Within HSE06, a neutral I vacancy (next to 1 Ge and 2 Sr) in a sheet of SrGe2I6 (27-atom cell) (remark: doubtful) is found to have an E_vac − E_CBM of 3.64 eV.
cubic Sr2AuSb(110) surface (Fm-3m, no. 225) (d_slab = 8.2 Å) was studied in PBEsol, where its surface energy per unit area equals 0.58 J/m².
Within PBEsol, rhombohedral LaBiO3(0001) surface (R-3, no. 148) (d_slab = 9.9 Å) is found to have a calculated minimum direct band gap of 1.304 eV.
MgPdAuZn (F-43m) was studied in PBEsol, where its elastic tensor component C44 equals 69.25 GPa and its ν (Hill average) equals 0.414.
Within r2SCAN, monoclinic SrY2F8(001) surface (C2, no. 5) (d_slab = 15.4 Å) is found to have a surface energy per unit area of 0.63 J/m².
Within HISS, orthorhombic Pt2PdGe (Fmmm, no. 69) is found to have an average DOS within approximately ±0.4 eV of the Fermi level of 0.198 states/eV per atom.
monoclinic HfZr3Ta4Nb4 (Cm, no. 8) was studied in PET-OMat-S (machine-learned potential), where its bulk modulus B equals 136 GPa.
The (001) surface of AuCu2 (I41/amd) (23.0 Å film) was studied in r2SCAN, where its average DOS within approximately ±0.2 eV of the Fermi level equals 0.288 states/eV per atom.
The (0001) surface of MnFe2Ni2 (R-3m) (8.0 Å film) was studied in BEEF-vdW, where its average DOS within approximately ±0.2 eV of the Fermi level equals 1.058 states/eV per atom, its degree of spin polarisation around EF equals -74.52 % and its largest atomic spin magnetic moment equals 3.301 Bohr magnetons.
The (100) surface of TiCuGeSi (P4/nmm) (3.6 Å film) was studied in r2SCAN, where its mean nearest-neighbour distance equals 2.417 angstrom, its film thickness (nucleus to nucleus) equals 2.440 angstrom and its smallest interatomic separation equals 2.314 angstrom.
Neutral interstitial germanium (Ge_i) in orthorhombic La2Al2Ge (Cmcm, no. 63) (30-atom host supercell) was studied in r2SCAN+D3(BJ), where its average DOS within approximately ±0.4 eV of the Fermi level equals 0.547 states/eV per atom.
Within r2SCAN+rVV10, Co2NiAl3 (P4/mmm) is found to have an average DOS within approximately ±0.2 eV of the Fermi level of 0.556 states/eV per atom.
Within BLYP, triclinic Pb2Bi2AsPO10 (P1, no. 1) (remark: doubtful: it includes the strain energy of another functional's geometry) is found to have a ΔE_mix vs. P-1 PbBiPO5 and P-1 PbBiAsO5 of 3.878 meV atom⁻¹.
monoclinic K3BAs2(110) surface (C2/c, no. 15) (d_slab = 12.6 Å) was studied in LDA, where its ionization potential equals 3.03 eV.
A (110) film of Fe3PtNi2 (about 7 Å thick (on the ordered crystal's own axes), with Mn for the outermost Fe) was studied in HISS, where its net magnetization equals 2.19 μB/atom.
Within MS0, orthorhombic FrCuO(100) surface (Cmcm, no. 63) (d_slab = 6.1 Å) is found to have an E_vac − E_CBM of 1.01 eV.
A substitutional strontium impurity at the potassium site (Sr_K) in perovskite potassium iron(II) fluoride (1 out of 8) was studied in r2SCAN (remark: doubtful: the cells may be in different spin or electronic states, so their differences needn't come from the stated change), where its average DOS within approximately ±0.4 eV of the Fermi level equals 0.279 states/eV per atom.
Within PBEsol, rhombohedral HfZr2Co9 (R-3m, no. 166) is found to have an average DOS within approximately ±0.4 eV of the Fermi level of 1.496 states/eV per atom.
A neutral Pt vacancy (5-fold site) in CaPt2ZnSi (P4/nmm) (30-atom cell, from the pure elements) was studied in GAM (remark: doubtful: it includes the strain energy of another functional's geometry), where its formation energy E_f equals 1.91 eV.
Within PBEsol, hexagonal Co3PtNi3 (P63/m, no. 176) is found to have an average DOS within approximately ±0.4 eV of the Fermi level of 1.135 states/eV per atom, a degree of spin polarisation around EF of -67.19 %, a VRH shear modulus G of 96.92 GPa, an isotropic Young's modulus in the Voigt–Reuss–Hill (VRH) scheme of 256.1 GPa, an elastic tensor component C11 of 387.6 GPa and an elastic tensor component C12 of 181.4 GPa.
Neutral antisite boron on the phosphorus sublattice (B_P) in orthorhombic B5N3P2 (Imm2, no. 44) (70-site supercell, all Δμ = 0 relative to the elemental phases) was studied in r2SCAN, where its formation energy E_f equals 0.61 eV.
Within LDA, the (110) surface of Nb8Au (I4/mmm) (6.8 Å film) (remark: doubtful: it includes the strain energy of another functional's geometry) is found to have a surface energy per unit area of 2.99 J/m².
Within HSE06+D3(BJ), Ta substituting for Zr in ZrI2Cl (Ama2) (1 in 8) (remark: doubtful) is found to have an average DOS within approximately ±0.4 eV of the Fermi level of 0.226 states/eV per atom.
Within PBEsol, the (010) surface of SrMg5In2 (Immm) (4.3 Å film) is found to have a work function of 3.37 eV.